{"formula": "monoclinic Pb3Si3C4Ge2", "sg": "Cm", "xc": "PBEsol", "heat of formation [eV atom⁻¹]": 0.71}
{"formula": "monoclinic ZrHf5Pb2O14", "sg": "Pm", "xc": "PBEsol", "heat of formation [eV atom⁻¹]": -3.16}